Calculated properties

| crystal | space group | case | theory | remark | result |
|---|---|---|---|---|---|
| TiWNiCu | P4mm | point defect Zr<sub>Ti</sub>, Zr doping level: 25% | DFT-LDA | doubtful | total spin moment m<sub>s</sub> of the cell 0.000 μ_B; maximum site-projected spin moment 0.000 μ_B |
| B8 MgTe | - | point defect Ti<sub>Mg</sub>, substituted fraction x = 1/36 | GGA-PBEsol | doubtful: the moment doesn't fit the electron count, so bands are partly filled on this k-mesh | total spin moment m<sub>s</sub> of the cell 1.53 μ_B; maximum site-projected spin moment 1.298 μ_B |
| Pb<sub>2</sub>Bi<sub>2</sub>Se<sub>5</sub> | P-3m1 | point defect In<sub>Pb</sub>, substituted fraction x = 1/8 | vdW-DF-cx | doubtful | total spin moment m<sub>s</sub> of the cell 0.386 μ_B; maximum site-projected spin moment 0.085 μ_B |
| Rb2Li2ZrTe4 | C2 | neutral Li-on-Zr antisite, 36-atom cell | r2SCAN+D3(BJ) | - | total spin moment m<sub>s</sub> of the cell 1 μ_B; maximum site-projected spin moment 0.164 μ_B |
| BaLa2ZnS5 | I4/mcm | Hf substituting for La, 1 in 8 | PBEsol+U | doubtful | total spin moment m<sub>s</sub> of the cell 0.097 μ_B; maximum site-projected spin moment 0.035 μ_B |
| Cu<sub>2</sub>InFeSe<sub>4</sub> | I-42m | point defect Ag<sub>Cu</sub>, substituted fraction x = 1/8 | sX-LDA | - | total spin moment m<sub>s</sub> of the cell 20 μ_B; maximum site-projected spin moment 4.361 μ_B |
| CrPd<sub>14</sub>Ag | P4/mmm | point defect In<sub>Pd</sub> (site 1 of 5), substituted fraction x = 1/28 | r²SCAN | doubtful | total spin moment m<sub>s</sub> of the cell 3.12 μ_B |
| Ca<sub>2</sub>Nb<sub>2</sub>O<sub>7</sub> | Fd-3m | point defect Na<sub>Ca</sub>, substituted fraction x = 1/8 | r2SCAN+D3(BJ) | - | total spin moment m<sub>s</sub> of the cell 1 μ_B; maximum site-projected spin moment 0.416 μ_B |
| CsK<sub>2</sub>ScP<sub>2</sub>O<sub>8</sub> | P-3m1 | neutral point defect P<sub>i</sub>, 28-atom supercell | r2SCAN+rVV10 | - | total spin moment m<sub>s</sub> of the cell 1 μ_B; maximum site-projected spin moment 0.181 μ_B |
| Fe | Fm-3m | - | HSE | doubtful | total spin moment m<sub>s</sub> of the cell 76.11 μ_B |
| NiBi2PtO6 | R3 | neutral H interstitial, 30-atom cell | r²SCAN | - | total spin moment m<sub>s</sub> of the cell 5 μ_B; maximum site-projected spin moment 1.628 μ_B |
| Ca<sub>2</sub>AlGeP | P2<sub>1</sub>/m | neutral point defect V<sub>Al</sub>, 30-atom supercell | r²SCAN | doubtful: the moment doesn't fit the electron count, so bands are partly filled on this k-mesh | total spin moment m<sub>s</sub> of the cell 0.571 μ_B; maximum site-projected spin moment 0.184 μ_B |
| TiSiC<sub>2</sub> | P-4m2 | point defect N<sub>C</sub>, substituted fraction x = 1/16 | DFT-LDA | doubtful | total spin moment m<sub>s</sub> of the cell 0.000 μ_B; maximum site-projected spin moment 0.000 μ_B |
| Mg<sub>3</sub>V<sub>2</sub>O<sub>8</sub> | Cmce | point defect Te<sub>Mg</sub> (site 2 of 2), substituted fraction x = 1/6 | HLE17 | - | total spin moment m<sub>s</sub> of the cell 1.995 μ_B; maximum site-projected spin moment 0.931 μ_B |
| Fe<sub>6</sub>PdNi<sub>5</sub> | Cmmm | neutral point defect O<sub>i</sub>, 36-atom supercell | HSE | doubtful | total spin moment m<sub>s</sub> of the cell 67.97 μ_B |
| LaScB<sub>2</sub>O<sub>6</sub> | R-3 | point defect Hf<sub>Sc</sub>, substituted fraction x = 1/4 | TASK | - | total spin moment m<sub>s</sub> of the cell 0.996 μ_B; maximum site-projected spin moment 0.239 μ_B |